Simulation summary

formula & system & theory & remark & result \\
\hline
reaction Ni(CH2CHCH2)(Cp)* → Ni(Cp)* + CH2CHCH2* on Ni-terminated δ-Ni2Si(100) (axes b < a < c) precovered with 3.8 Cl per nm² & 1.05 nm² cell & rev-vdW-DF2 & the barrier may be too high, as the path starts above the reactants' lowest state; the layer rearranges into a higher form than its reference, and a lower one may exist & r(Ni···C) of the scissile bond in the transition structure 3.00 Å; imaginary frequency of the transition state (magnitude, rigid slab) 65 1/cm; q_ads(TS), net Bader charge -0.19 e; ZPE correction to the forward barrier -0.06 eV \\
the reaction Ni(CH3N(CH3)CH2C(CH3)O)* → Ni* + CH3N(CH3)CH2C(CH3)O* on Al-terminated Ni2Al3(10-11) & - & rev-vdW-DF2 & the saddle has no imaginary mode on a rigid slab; an earlier saddle may be higher & r(Ni···C) of the scissile bond in the transition structure 2.57 Å; q_ads(TS), net Bader charge -3.24 e; ZPE correction to the forward barrier -0.02 eV \\